First-principles data

HISS gives AlYLaCd (F4̄3m, cubic) a B_0 of 58 GPa.
GGA-PBEsol gives RhCo₇Ta₄ (P1̄, triclinic) a volume per atom of 12.7 A^3/atom.
HSE predicts that Zn₃Mg₂SSe₄ (R3m, rhombohedral) (+1.6% equibiaxial strain in (101̄0), other strain components zero) has an average distance from each atom to its closest neighbor of 2.482 Å, a d_min(Zn–first shell) of 2.374 Å and a distance from zinc to the furthest atom in its first coordination sphere of 2.511 Å.
r2SCAN+D3(BJ) predicts that Zn₃CdTe₄ (Pmm2, orthorhombic) (remark: doubtful: it includes the strain energy of another functional's geometry) has a formation energy from the elements of -0.52 eV atom⁻¹.